Computed values

the reaction Ru(CH2CHCH2)2* → Ru(CH2CHCH2)* + CH2CHCH2* on Ru(0001)
functional: rev-vdW-DF2
remark: the barrier may be far too high, as the path may not begin at the reactant's lowest pose
transition-state Ru–C bond length for the bond being broken: 2.59 Å
ν‡ (magnitude of the imaginary frequency, fixed slab): 53 cm^-1
net atomic Bader charges summed over the adsorbate in the transition state: -0.36 e
E$_{ZPE}$(TS) − E$_{ZPE}$(IS): 0.00 eV